Calculated properties

crystal  space group  case  functional  remark  result  experiment
Mg₃Ta₂O₈  R3̄m  -  HSE06+BSE  -  binding energy of the lowest direct exciton 1.429 eV; energy of the lowest bright exciton 4.991 eV; refractive index at 589 nm with excitons 1.904  -
MgHf₂O₅  Cmcm  -  HSE06+BSE  -  binding energy of the lowest direct exciton 0.911 eV; energy of the lowest bright exciton 5.751 eV; refractive index at 589 nm with excitons 1.917  -
tetragonal zircon bismuth vanadate  -  -  HSE06+BSE  -  binding energy of the lowest direct exciton 0.414 eV; energy of the lowest bright exciton 3.462 eV; refractive index at 589 nm with excitons 2.526  BiVO4 (phase not stated): refractive index = 2.45 (at 670 nm, mean index)
ordered LaBr₂I₀.₅Cl₀.₅  Amm2  external pressure of 1 GPa  HSE06+BSE  doubtful  binding energy of the lowest direct exciton 0.734 eV; refractive index at 589 nm with excitons 2.214  -
ZnCN2  C2/m  -  G0W0+BSE  -  binding energy of the lowest direct exciton 0.497 eV; refractive index at 589 nm with excitons 2.163  -
Cs2Na3AgF6  C2  -  HSE06+BSE  -  binding energy of the lowest direct exciton 2.221 eV  -
ordered AgSn₀.₅Ge₀.₅Cl₃  R3  -  HSE06+BSE  -  binding energy of the lowest direct exciton 0.999 eV; energy of the lowest bright exciton 3.698 eV; refractive index at 589 nm with excitons 2.095  -
LiScSSe  Cc  -  HSE06+BSE  -  binding energy of the lowest direct exciton 0.755 eV; energy of the lowest bright exciton 2.882 eV; refractive index at 589 nm with excitons 2.496  -
scheelite-type calcium tungstate  -  +3% strain along [001], no Poisson relaxation  HSE06+BSE  -  binding energy of the lowest direct exciton 1.591 eV; energy of the lowest bright exciton 4.627 eV; refractive index at 589 nm with excitons 2.001  unstrained CaWO4 (scheelite, I41/a): refractive index = 1.918 (at 589 nm)
Y₂VSbO₈  I4̄m2  keeping the Y₂VAsO₈ lattice  HSE06+BSE  -  binding energy of the lowest direct exciton 2.069 eV; energy of the lowest bright exciton 3.699 eV; refractive index at 589 nm with excitons 1.984  -
Cs₂LiAlCl₆  Fm3̄m  external pressure of 1.5 GPa  G0W0+BSE  -  binding energy of the lowest direct exciton 0.802 eV; refractive index at 589 nm with excitons 1.788  -
SrH2PbO2BrCl  Cm  +3% uniaxial strain along [100]  HSE06+BSE  -  binding energy of the lowest direct exciton 0.544 eV; energy of the lowest bright exciton 3.819 eV; refractive index at 589 nm with excitons 2.138  -
sulfur  P3₂21  [11̄00]–[112̄0] shear strain: +2.4%  HSE06+BSE  -  binding energy of the lowest direct exciton 0.762 eV; energy of the lowest bright exciton 2.982 eV; refractive index at 589 nm with excitons 2.611  unstrained S (orthorhombic, Fddd): refractive index = 2.04 (at 589 nm, single value)
NaAuF₂  P6₃/mmc  -  HSE06+BSE  -  binding energy of the lowest direct exciton 0.671 eV  -
ordered Cs₀.₅Na₀.₅GeF₃  Pm  -  HSE06+BSE  -  binding energy of the lowest direct exciton 1.894 eV; energy of the lowest bright exciton 3.268 eV; refractive index at 589 nm with excitons 1.655  -
CsBaCO₃F  P6̄m2  -  HSE06+BSE  -  binding energy of the lowest direct exciton 1.925 eV; refractive index at 589 nm with excitons 1.685  -
Cs₂ScCl₅  P4/mmm  -  HSE06+BSE  -  binding energy of the lowest direct exciton 1.840 eV; energy of the lowest bright exciton 3.531 eV; refractive index at 589 nm with excitons 1.790  -
yttrium scandate  R3c  -  G0W0+BSE  -  binding energy of the lowest direct exciton 0.760 eV; energy of the lowest bright exciton 5.963 eV; refractive index at 589 nm with excitons 2.094  -
lithium triniobate  Cm  external pressure of 8 GPa  HSE06+BSE  -  binding energy of the lowest direct exciton 0.834 eV; refractive index at 589 nm with excitons 2.249  -
SrZn₂Cl₆  C2/m  -  HSE06+BSE  -  binding energy of the lowest direct exciton 1.136 eV; energy of the lowest bright exciton 4.877 eV; refractive index at 589 nm with excitons 1.835  -
Mg2PN3  Cmc21  -  HSE06+BSE  -  binding energy of the lowest direct exciton 0.584 eV; refractive index at 589 nm with excitons 2.098  -
boron nitride  Fmm2  -  G0W0+BSE  -  binding energy of the lowest direct exciton 0.739 eV; energy of the lowest bright exciton 5.894 eV; refractive index at 589 nm with excitons 2.091  BN (hexagonal, P63/mmc): exciton binding energy = 130 meV; BN (zincblende, F-43m): refractive index = 2.117 (visible range)
Tl2ZrF6  P-3m1  +3% biaxial strain in the (0001) plane, other dimensions held  HSE06+BSE  -  binding energy of the lowest direct exciton 0.875 eV; energy of the lowest bright exciton 5.418 eV; refractive index at 589 nm with excitons 1.887  -
LaCuS₂  P3m1  -  HSE06+BSE  doubtful  binding energy of the lowest direct exciton 0.236 eV; energy of the lowest bright exciton 2.686 eV; refractive index at 589 nm with excitons 3.211  -
lithium oxide  Fm3̄m  +2.4% isotropic strain within the (110) plane  HSE06+BSE  -  binding energy of the lowest direct exciton 0.924 eV; energy of the lowest bright exciton 5.883 eV; refractive index at 589 nm with excitons 1.820  unstrained Li2O (cubic, Fm-3m): refractive index = 1.644 (at 589 nm, 298 K)
Fr2NaGaCl5F  I4mm  -  HSE06+BSE  -  binding energy of the lowest direct exciton 0.926 eV; energy of the lowest bright exciton 3.537 eV; refractive index at 589 nm with excitons 1.871  -
ordered Al₀.₇₅Ga₀.₂₅O  P1  -  G0W0+BSE  -  binding energy of the lowest direct exciton 0.874 eV; energy of the lowest bright exciton 3.890 eV; refractive index at 589 nm with excitons 2.065  -
ilmenite-type sodium niobate  -  under biaxial strain of +2% in the (0001) plane, other dimensions fixed  HSE06+BSE  -  binding energy of the lowest direct exciton 1.287 eV; energy of the lowest bright exciton 4.379 eV; refractive index at 589 nm with excitons 2.118  -
YGaF₆  Fm3̄m  -  HSE06+BSE  -  binding energy of the lowest direct exciton 2.218 eV; energy of the lowest bright exciton 7.317 eV; refractive index at 589 nm with excitons 1.488  -
potassium aurate  Cmcm  -1.5% isotropic strain within the (001) plane  HSE06+BSE  -  binding energy of the lowest direct exciton 2.250 eV  -
wolframite-type gallium tantalate  -  -  HSE06+BSE  doubtful: the k-points may have missed a band edge, or a crossing of bands  binding energy of the lowest direct exciton 0.564 eV  -
CsRbSrTe2O8  R3m  -  HSE06+BSE  -  binding energy of the lowest direct exciton 1.739 eV; energy of the lowest bright exciton 3.621 eV; refractive index at 589 nm with excitons 1.829  -